First-principles data

| Compound | Case | Functional | Remark | Result |
|---|---|---|---|---|
| a-HfO2 with 6.7 F/nm² | reaction Hf(MeCp)2Me(OMe) → Hf(MeCp)2(OMe)* + Me* (Hf(MeCp)2Me(OMe) = methoxo(methyl)bis(methylcyclopentadienyl)hafnium), 1.19 nm² cell | HSE06-D3(BJ)//r²SCAN+rVV10 | not checked against measurements; one patch of a glass that a learned potential made; the slab has a lower form | E(adsorbed products) − E(separated reactants), with the surface annealed -1.78 eV |
| a-Si3N4 surface bearing 4.3 NH2 groups and 4.3 NH groups per nm² | reaction [C8H17O3P]H* + Hf(NMe2)4 → [C8H17O3P]Hf(NMe2)3* + HNMe2 (Hf(NMe2)4 = tetrakis(dimethylamido)hafnium) at a full inhibitor layer of octylphosphonic acid (bound by OctPO3H2 + NH2* → PC8H18O3* + NH3; 4.3 per nm²), less one molecule per cell,, 1.16 nm² cell | ωB97M-V//r²SCAN+rVV10 | not checked against measurements; its edge-sharing tetrahedra may be unusually reactive; one patch of a glass that a learned potential made; the reference layer relaxed to a lower form; the slab has a lower form | adsorbed-product state energy with respect to the isolated reactants -0.87 eV; net reaction energy with reactants and products at infinite separation -0.09 eV |
| bare ruthenium(0001) | reaction Rh(acac)3 → Rh(acac)2* + acac* (Rh(acac)3 = tris(acetylacetonato)rhodium), 1.57 nm² cell | optB88-vdW//r²SCAN+rVV10 | not checked against measurements | adsorbed-product state energy with respect to the isolated reactants -3.61 eV |
| bare copper(100) | reaction Ru(EtCp)2 → C14H17Ru* + H* (by C-H scission; Ru(EtCp)2 = bis(ethylcyclopentadienyl)ruthenium), 1.01 nm² cell | optB88-vdW//r²SCAN+rVV10 | not checked against measurements | adsorbed-product state energy with respect to the isolated reactants -0.71 eV |
| (2×1) oxygen-covered Mo(110) surface (½ ML in threefold sites) | reaction Hf(NMe2)4 → C8H23HfN4* + H* (by C-H scission, on the surface's metal atoms; Hf(NMe2)4 = tetrakis(dimethylamido)hafnium) at a full inhibitor layer of (dimethylamino)trimethylsilane (bound by SiMe3(NMe2) → SiC3H9* + C2H6N*; 1.1 per nm²), 1.82 nm² cell | optB88-vdW//r²SCAN+rVV10 | not checked against measurements; no path to this product was searched; the inhibitors move aside, over an unknown barrier | adsorbed-product state energy with respect to the isolated reactants -1.62 eV |
| TiN(111), with a full layer of O in the places of the next N, and H on one O in three, carrying the product of O-H* + Ru(tmm)(CO)3 → O-Ru(CO)3(tmm·H)* | reaction Ru(CO)3(tmm·H)* + H2 → RuH(CO)3* + tmm·H2, 0.93 nm² cell | RPBE//r²SCAN+rVV10 | not checked against measurements; the precursor's own reaction is doubtful; the reference surface relaxed to a lower form | net reaction energy with reactants and products at infinite separation -0.57 eV; reaction energy from the separated reactants to the separated products, with the surface annealed -0.93 eV |
| hydroxylated monoclinic ZrO2(-111), with 4.5 bridging OH per nm² | reaction Mo(cht)(CO)3 → Mo(cht)(CO)2* + CO (Mo(cht)(CO)3 = tricarbonyl(cycloheptatriene)molybdenum), 1.33 nm² cell | optB88-vdW//r²SCAN+rVV10 | not checked against measurements | adsorbed-product state energy with respect to the isolated reactants -0.30 eV; net reaction energy with reactants and products at infinite separation -0.03 eV; desorption energy E_des of the gas-phase product 0.27 eV |
| amorphous SiO2 with 4.1×10¹⁴ OH/cm² | reaction [C2H3O2]* + RuCpEt(CO)2 → [C2H3O2]Ru(C5H5)Et(CO)* + CO (RuCpEt(CO)2 = dicarbonyl(cyclopentadienyl)(ethyl)ruthenium) at a full inhibitor layer of acetic acid (bound by AcOH + OH* → C2H3O2* + H2O; 3.4 per nm²), 1.45 nm² cell | HSE06-D3(BJ)//r²SCAN+rVV10 | not checked against measurements; one patch of a glass that a learned potential made; the slab has a lower form | adsorbed-product state energy with respect to the isolated reactants 1.00 eV; net reaction energy with reactants and products at infinite separation 1.22 eV |
| Si0.5Ge0.5(100) surface in which each Si–Ge dimer has OH on Si and H on Ge, with the OH alternating between the two sides of the row | reaction O-H* + MoO2Cl2 → O-MoOCl2(OH)*, 1.22 nm² cell | optB88-vdW//r²SCAN+rVV10 | not checked against measurements; one random arrangement of the alloy | adsorbed-product state energy with respect to the isolated reactants -1.02 eV |
| OH-terminated a-MoO3 (4.1 OH/nm²) as a model for molybdenum native oxide | reaction O-H* + Ru(tmm)(CO)3 → O-Ru(CO)3(tmm·H)* (Ru(tmm)(CO)3 = tricarbonyl(trimethylenemethane)ruthenium) at a full inhibitor layer of bis(dimethylamino)dimethylsilane (bound by SiMe2(NMe2)2 + H* → SiC4H12N* + C2H7N; 2.0 per nm²), less one molecule per cell,, 1.46 nm² cell | r²SCAN+rVV10 | not checked against measurements; one patch of a glass that a learned potential made | adsorbed-product state energy with respect to the isolated reactants -1.39 eV |
| AlN(0001), with NH2 on three in four of the top Al atoms and NH3 on the rest, carrying the product of Mo(C6H6)2 → Mo(C6H6)* + C6H6 | reaction Mo(C6H6)* + H2 → Mo(H2)* + C6H6 (with the co-reactant's H-H bond parted), 1.00 nm² cell | optB88-vdW//r²SCAN+rVV10 | not checked against measurements; its electronic state is in doubt; the polar slab has an unscreened field; the precursor's own reaction is doubtful | net reaction energy with reactants and products at infinite separation 1.97 eV |
| amorphous WO3 with 4.1 OH per nm² (a model of tungsten's native oxide) | reaction [C2H3O2]* + MoCl5 → Cl* + [C2H3O2]MoCl4 at a full inhibitor layer of acetic acid (bound by AcOH + OH* → C2H3O2* + H2O; 3.4 per nm²), less one molecule per cell,, 1.46 nm² cell | r²SCAN+rVV10 | not checked against measurements; one patch of a glass that a learned potential made | adsorbed-product state energy with respect to the isolated reactants -0.77 eV; net reaction energy with reactants and products at infinite separation -0.09 eV |
| amorphous Al2O3 with 7.2×10¹⁴ OH/cm² | reaction O-H* + MoO2Cl2 → O-MoO2Cl* + HCl at a full inhibitor layer of (dimethylamino)dimethyl(octyl)silane (bound by SiMe2(nOct)(NMe2) + H* → SiC10H23* + C2H7N; 2.7 per nm²), 1.11 nm² cell | rev-vdW-DF2//r²SCAN+rVV10 | not checked against measurements; one patch of a glass that a learned potential made; the slab has a lower form | net reaction energy with reactants and products at infinite separation 0.25 eV |
| hydroxylated rutile SnO2(110) with terminal and bridging OH at 4.7 and 4.7 per nm² respectively | reaction O-[C3H9Si]* + MoCl5 → O-MoCl4* + [C3H9Si]Cl at a full inhibitor layer of (dimethylamino)trimethylsilane (bound by SiMe3(NMe2) + H* → SiC3H9* + C2H7N; 2.3 per nm²), less one molecule per cell,, 1.29 nm² cell | rev-vdW-DF2//r²SCAN+rVV10 | not checked against measurements; sensitive to the slab's thickness | adsorbed-product state energy with respect to the isolated reactants -1.20 eV; net reaction energy with reactants and products at infinite separation -0.53 eV |
| bare NiSi(010), in the setting Pnma, whose b is the shortest axis | reaction Ru(dmbd)(CO)3 → C9H9O3Ru* + H* (by C-H scission; Ru(dmbd)(CO)3 = tricarbonyl(2,3-dimethylbutadiene)ruthenium), 1.13 nm² cell | optB88-vdW//r²SCAN+rVV10 | not checked against measurements; the slab has a lower form | E(adsorbed products) − E(separated reactants), with the surface annealed -1.60 eV |
| Cu2O(100) with 5.6 bridging OH/nm² (model of native copper oxide) | reaction O-[C6H11]* + Ru(EtCp)2 → O-Ru(EtCp)* + [C6H11]EtCp (Ru(EtCp)2 = bis(ethylcyclopentadienyl)ruthenium) at a full inhibitor layer of 3-hexyne (bound by hexyne + H* → C6H11*; 2.8 per nm²), less one molecule per cell,, 1.43 nm² cell | r²SCAN+rVV10 | not checked against measurements | adsorbed-product state energy with respect to the isolated reactants 1.29 eV; net reaction energy with reactants and products at infinite separation 1.69 eV |
| OH-covered wurtzite CoO(0001) (5.7 bridging OH/nm²) as a model for the native oxide on Co | reaction Mo(NtBu)2(NMe2)2 → Mo(NtBu)2(NMe2)* + NMe2* (Mo(NtBu)2(NMe2)2 = bis(tert-butylimido)bis(dimethylamido)molybdenum), 1.40 nm² cell | HSE06-D3(BJ)//r²SCAN+rVV10 | not checked against measurements | adsorbed-product state energy with respect to the isolated reactants -1.32 eV |
| pristine cubic TaN(100), distorted | reaction [C6H5N]H* + MoO2Cl2 → [C6H5N]MoO2Cl* + HCl at a full inhibitor layer of aniline (bound by aniline → C6H6N* + ½ H2; 3.9 per nm²), 1.54 nm² cell | r²SCAN+rVV10 | not checked against measurements; its electronic state is in doubt; the ideal slab's distortion is peculiar to this cell | adsorbed-product state energy with respect to the isolated reactants -0.59 eV; net reaction energy with reactants and products at infinite separation -0.45 eV |
| bare Pt(111) | reaction Ru(tmm)(CO)3 → Ru(tmm)(CO)2* + CO* (Ru(tmm)(CO)3 = tricarbonyl(trimethylenemethane)ruthenium) at a full inhibitor layer of 3-hexyne (bound by hexyne → C6H9* + ½ H2; 3.0 per nm²), 1.67 nm² cell | rev-vdW-DF2//r²SCAN+rVV10 | not checked against measurements; a surface atom is drawn up, over an unknown barrier; the inhibitors move aside, over an unknown barrier | adsorbed-product state energy with respect to the isolated reactants 1.41 eV |
| amorphous Ta2O5 with 4.7 OH/nm² after O-H* + Mo(C6H6)2 → O-Mo(C6H6)(C6H6·H)* | reaction Mo(C6H6)(C6H6·H)* + H2 → MoH(C6H6)(C6H6·H)* + H* (with that H on an atom that held the fragment), 1.27 nm² cell | ωB97M-V//r²SCAN+rVV10 | not checked against measurements; a product has no bond to the surface, and might desorb; one patch of a glass that a learned potential made; other bonds change too; the slab has a lower form | adsorbed-product state energy with respect to the isolated reactants -0.02 eV |
| bare β-Mo2N(001) | reaction MoO2Cl2 → MoO2Cl* + Cl*, 1.44 nm² cell | rev-vdW-DF2//r²SCAN+rVV10 | not checked against measurements; its electronic state is in doubt; r2SCAN+rVV10's magnetism here may be an artefact; the slab has a lower form | adsorbed-product state energy with respect to the isolated reactants -4.80 eV |
| bare cobalt(0001) | reaction Mo(PhEt)2 → Mo(PhEt)* + PhEt* (Mo(PhEt)2 = bis(ethylbenzene)molybdenum), 1.47 nm² cell | RPBE//r²SCAN+rVV10 | not checked against measurements; a structure isn't fully relaxed | adsorbed-product state energy with respect to the isolated reactants 0.09 eV |